First-principles data

an O vacancy near the interface of amorphous Al2O3 on bixbyite In2O3(001) (5.2 Å into the amorphous Al2O3 from interface 1, at a site bonded to 3 Al) was studied in HSE (remark: one site in one model; the defect moves or rebonds away from this site; this method missed its lab check), where its isotropic Al-27 hyperfine coupling constant of the atom with the largest spin density, charge state +1 equals 861.5 MHz.
oxygen vacancy near the a-Al2O3/a-InGaZn4O7 interface (at a depth of 3.9 Å in amorphous Al2O3 from interface 2, 4-fold coordinated by Al) was studied in HSE (remark: one site in one model; this method missed its lab check), where its isotropic Al-27 hyperfine coupling constant of the atom with the largest spin density, charge state +1 equals 340.0 MHz.